Ga2Te5 (space group Cmc21), +1.6% uniaxial strain along [100], other dimensions held; PET-MAD-S 1.6+D3(BJ) (machine-learned potential); energy relative to the unstrained cell 1.589 meV/atom; uniaxial stress, positive in tension 0.966 GPa
Cd1 Se7 Zn6 (space group R3m), (0001) in-plane biaxial strain of +1.5%, no out-of-plane cell relaxation; PET-OMat-S (machine-learned potential); energy relative to the unstrained cell 4.212 meV/atom; mean in-plane stress, positive in tension 1.771 GPa
tetragonal YNbO4 (space group I41/a), (001) biaxial strain, ε = -2%; PET-MAD-S 1.6 (machine-learned potential); energy relative to the unstrained cell 10.59 meV/atom; mean in-plane stress, positive in tension -7.067 GPa
Al2 Cu1 Ni1 Ru2 (space group P4mm), ε_[100] = -1%, uniaxial; MACE-MPA-0 (machine-learned potential); energy relative to the unstrained cell 0.663 meV/atom; uniaxial stress, positive in tension -1.649 GPa
Sn5Ge10Pb (space group P3m1), +2% biaxial strain in the (0001) plane; r2SCAN (remark: doubtful); energy relative to the unstrained cell 7.540 meV/atom
O1 Zr3 (space group R-3c), ε_[11-20] = +2.25%, uniaxial; PET-OMat-S (machine-learned potential); energy relative to the unstrained cell 3.448 meV/atom; uniaxial stress, positive in tension 2.736 GPa
C2 Ge2 Ta1 Ti3 (space group Pmm2), +1.6% axial strain along [001] at fixed cross-section; r2SCAN; energy relative to the unstrained cell 3.017 meV/atom; uniaxial stress, positive in tension 4.381 GPa
Fe3 Pd3 Pt2 (space group P-4m2), (001) biaxial strain, ε = +4.5%; MACE-MPA-0 (machine-learned potential); energy relative to the unstrained cell 32.51 meV/atom; mean in-plane stress, positive in tension 6.978 GPa
In3 Ru1 (space group P42/mnm), -2.4% axial strain along [100] at fixed cross-section; MACE-MPA-0 (machine-learned potential); energy relative to the unstrained cell 6.653 meV/atom; uniaxial stress, positive in tension -3.978 GPa
Ba1 Ge1 Ir1 O6 (space group P312), (0001) biaxial strain, ε = -1%; PBEsol (remark: doubtful); energy relative to the unstrained cell 2.343 meV/atom; mean in-plane stress, positive in tension -2.530 GPa
Co1 Fe3 Ni2 Pt2 (space group Pmmm), ε_[100] = -1.5%, uniaxial; MACE-MPA-0 (machine-learned potential); energy relative to the unstrained cell 1.431 meV/atom; uniaxial stress, positive in tension -2.412 GPa
Al1 La4 O12 Y3 (space group P-1), (100) biaxial strain, ε = -1.2%; PBEsol; energy relative to the unstrained cell 3.007 meV/atom; mean in-plane stress, positive in tension -2.757 GPa
antifluorite K2SnCl6, -2.25% axial strain along [110] at fixed cross-section; PET-MAD-S 1.6 (machine-learned potential); energy relative to the unstrained cell 1.497 meV/atom; uniaxial stress, positive in tension -0.836 GPa
C3 Nb1 Ti2 W1 (space group Cm), (001) biaxial strain, ε = -1.2%; PET-MAD-S 1.6 (machine-learned potential); energy relative to the unstrained cell 4.959 meV/atom; mean in-plane stress, positive in tension -5.708 GPa
Mo2 O8 Pb1 Sr1 (space group I-4), ε_[001] = -1.6%, uniaxial; PBEsol; energy relative to the unstrained cell 0.995 meV/atom; uniaxial stress, positive in tension -1.185 GPa
Sb4 Te3 (space group R-3m), +2.4% axial strain along [0001] at fixed cross-section; rev-vdW-DF2; energy relative to the unstrained cell 2.316 meV/atom; uniaxial stress, positive in tension 0.924 GPa
Al3 B3 N3 P2 Sb1 (space group P31m), (0001) biaxial strain, ε = +0.75%; PET-OMat-S (machine-learned potential); energy relative to the unstrained cell 1.463 meV/atom; mean in-plane stress, positive in tension 2.526 GPa
Ag3 In4 Ni5 (space group P3m1), ε_[11-20] = +1.5%, uniaxial; MACE-MPA-0 (machine-learned potential); energy relative to the unstrained cell -0.006 meV/atom; uniaxial stress, positive in tension 0.152 GPa
Ca3ScAu4 (space group P4/mmm), -4.5% biaxial strain in the (001) plane; PBEsol (remark: doubtful); energy relative to the unstrained cell 26.11 meV/atom
Cd2 Pb3 S8 Sn3 (space group Pmm2), ε_[100] = +0.5%, uniaxial; r2SCAN; energy relative to the unstrained cell 0.106 meV/atom; uniaxial stress, positive in tension 0.317 GPa
C4 Si3 (space group C2/m), +3% shear, axes [100] and [010]; PET-OMat-S (machine-learned potential); energy relative to the unstrained cell 5.022 meV/atom; shear stress 5.350 GPa
InGa5P2Sb4 (space group P3m1), +1.5% biaxial strain in the (0001) plane; PBEsol; energy relative to the unstrained cell 4.225 meV/atom; mean in-plane stress, positive in tension 1.750 GPa
Ag2ZnSiO4 (space group Pc), +0.8% biaxial strain in the (001) plane; PBEsol; energy relative to the unstrained cell 0.449 meV/atom; mean in-plane stress, positive in tension 0.861 GPa
Bi2Sb4SeTe8 (space group P3m1), +6.75% shear strain between [1-100] and [11-20]; r²SCAN+D3(BJ); energy relative to the unstrained cell 12.50 meV/atom; shear stress 1.780 GPa
Ge1 Ni7 (space group P-6m2), (0001) biaxial strain, ε = +3.6%; SevenNet-l3i5 (machine-learned potential); energy relative to the unstrained cell 28.06 meV/atom; mean in-plane stress, positive in tension 10.39 GPa
Ca1 F6 Li1 Lu1 (space group P3), ε_[1-100] = -0.8%, uniaxial; PBEsol; energy relative to the unstrained cell 0.308 meV/atom; uniaxial stress, positive in tension -0.736 GPa
CrV2MoN4 (space group P-3m1), -1% biaxial strain in the (0001) plane; PET-OMAD-S (machine-learned potential); energy relative to the unstrained cell 3.855 meV/atom; mean in-plane stress, positive in tension -7.304 GPa
Ba3 Ni1 O4 (space group R-3c), (0001) biaxial strain, ε = +1%; rigid-ion Morse (force field); energy relative to the unstrained cell 1.482 meV/atom; mean in-plane stress, positive in tension 1.229 GPa
ordered Hf0.5Zr0.5Fe2 (space group F-43m), ε_[001] = +2%, uniaxial; LDA; energy relative to the unstrained cell 2.110 meV/atom; uniaxial stress, positive in tension 2.717 GPa
O4 Sn1 Sr2 (space group P42/ncm), ε_[001] = -1%, uniaxial; rigid-ion Morse (force field) (remark: doubtful); energy relative to the unstrained cell 0.737 meV/atom; uniaxial stress, positive in tension -1.539 GPa
C2 Nb1 W1 (space group Pmm2), ε_[100] = +3%, uniaxial; PET-OMAD-S (machine-learned potential); energy relative to the unstrained cell 17.33 meV/atom; uniaxial stress, positive in tension 17.04 GPa
P1 Sb3 Ti1 (space group Pm), +3% axial strain along [010] at fixed cross-section; r2SCAN (remark: doubtful); energy relative to the unstrained cell 6.406 meV/atom